Computed values

Mn2V3O8 [No. 12] by r2SCAN+U -> average QTAIM atomic volume of Mn 10.8 Å^3, average QTAIM atomic volume of V 6.9 Å^3, average QTAIM atomic volume of O 12.6 Å^3
BaPd4As3 [No. 123] by DFT-r2SCAN -> average QTAIM atomic volume of Ba 27.1 Å^3, average QTAIM atomic volume of Pd 18.5 Å^3, average QTAIM atomic volume of As 21.0 Å^3
KNa2SbI6 [No. 146] by r2SCAN+rVV10 -> average QTAIM atomic volume of K 22.6 Å^3, average QTAIM atomic volume of Na 10.2 Å^3, average QTAIM atomic volume of Sb 23.4 Å^3, average QTAIM atomic volume of I 54.8 Å^3
C17H18N2O3 [No. 2] by r2SCAN+rVV10 -> average QTAIM atomic volume of C 9.6 Å^3, average QTAIM atomic volume of H 6.1 Å^3, average QTAIM atomic volume of O 17.4 Å^3, average QTAIM atomic volume of N 10.0 Å^3
Y2H2TeSe [P-3m1] by DFT-r2SCAN -> average QTAIM atomic volume of Y 14.6 Å^3, average QTAIM atomic volume of H 8.2 Å^3, average QTAIM atomic volume of Te 34.4 Å^3, average QTAIM atomic volume of Se 29.2 Å^3
Ni2RhPtGe2 [P4mm] by DFT-r2SCAN -> average QTAIM atomic volume of Ni 10.6 Å^3, average QTAIM atomic volume of Rh 16.0 Å^3, average QTAIM atomic volume of Pt 18.2 Å^3, average QTAIM atomic volume of Ge 12.0 Å^3
TiZnAl6 [No. 123] by DFT-r2SCAN -> average QTAIM atomic volume of Ti 12.2 Å^3, average QTAIM atomic volume of Zn 16.6 Å^3, average QTAIM atomic volume of Al 16.3 Å^3
LaCeCu2O2Se2 [No. 99] by DFT-r2SCAN -> average QTAIM atomic volume of La 19.3 Å^3, average QTAIM atomic volume of Ce 18.7 Å^3, average QTAIM atomic volume of Cu 13.7 Å^3, average QTAIM atomic volume of O 12.9 Å^3, average QTAIM atomic volume of Se 26.1 Å^3
BeSnF4 [No. 11] by r2SCAN+rVV10 -> average QTAIM atomic volume of Be 1.3 Å^3, average QTAIM atomic volume of Sn 21.9 Å^3, average QTAIM atomic volume of F 14.9 Å^3
Cs3NiCl7 [No. 127] by r2SCAN+U+rVV10 -> average QTAIM atomic volume of Cs 36.9 Å^3, average QTAIM atomic volume of Ni 8.3 Å^3, average QTAIM atomic volume of Cl 30.0 Å^3
Pt2Cu5Ga [No. 55] by DFT-r2SCAN -> average QTAIM atomic volume of Pt 18.1 Å^3, average QTAIM atomic volume of Cu 11.0 Å^3, average QTAIM atomic volume of Ga 11.1 Å^3
Zn6Ga12Sn [No. 166] by DFT-r2SCAN -> average QTAIM atomic volume of Zn 15.8 Å^3, average QTAIM atomic volume of Ga 18.5 Å^3, average QTAIM atomic volume of Sn 26.4 Å^3